Calculated properties

crystal, symmetry, case, theory, density of states within about 0.2 eV of the Fermi level [states/eV per atom]
Ta3TiW2C3, P3m1, -, WC, 0.480
GeSeTe, Immm, pressurized to 4.5 GPa, SOGGA, 0.280